1. slab model of the antipolar orthorhombic Pbca ZrO2 (100) surface (free-standing, 6 cation layers), indexed with a = 10.1 Å, b = 5.3 Å, c = 5.1 Å, coverage of 1 H2O per 27 Å² on each surface: HSE06 on r²SCAN+rVV10 geometries (remark: not checked against measurements; the bare film is only metastable; sensitive to the arrangement of H) IP − IP_bare (each from the bulk valence band edge and averaged over both faces) -0.71 eV
2. cubic BAs, As on the B site, M_tot = 1 μ_B at q = +1, M_tot = 0 μ_B at q = 0: HSE06 (remark: from an extrapolated curve; such barriers missed their lab check, and real ones can be far lower) classical electron capture barrier at charge +1 from the configuration coordinate diagram 1.91 eV